formula & symmetry & theory & enthalpy of formation [eV atom⁻¹] \\
\hline
Sr2LuOsO6 & P21/c & r²SCAN & -2.77 \\
V$_{4}$AlSn & P4/mmm & r²SCAN & -0.18 \\